1. C₁₅H₁₃Br₃N₂O₃ [P1̄]: r2SCAN+rVV10 N 2p electron count per atom (filled states) 3.3, centre of gravity of the occupied N 2p states with respect to the top of the valence band -5.69 eV, Br 4p electron count per atom (filled states) 5.0, centre of gravity of the occupied Br 4p states with respect to the top of the valence band -2.67 eV
2. Cu2MgMn4(PO4)6 [P1]: r2SCAN+U E_hull 61 meV/atom, mass per unit volume 3.55 g/cm³
3. NiCrGe [P6̄2m]: r²SCAN net magnetization 0.00 μ_B/atom
4. Lu2Au [Pnma]: r²SCAN reflectivity for light of wavelength 450 nm 47 %, reflectivity for light of wavelength 550 nm 52 %, reflectivity for light of wavelength 633 nm 53 %, reflectivity for light of wavelength 650 nm 53 %
5. TlBrO₄ [Pnma]: r²SCAN electron mass parallel to the a-axis 0.97 m0, electron m* (∥ b) 1.0 m0, me*[001] 3.4 m0
6. AgCeAs₂ [P4/nmm]: r²SCAN nearest-neighbour Ag–As distance 2.77 Å, NN As–As separation 2.87 Å, nearest-neighbour Ce–As distance 3.04 Å
7. PtNi₂ [Cmcm]: r²SCAN Js 0.63 T, spin polarisation at the Fermi level -77 %
8. Ga₄IrRh₃Sr₂ [P4̄m2]: r²SCAN worst-axis ρ0λ 49.0 ×10⁻¹⁶ Ω m²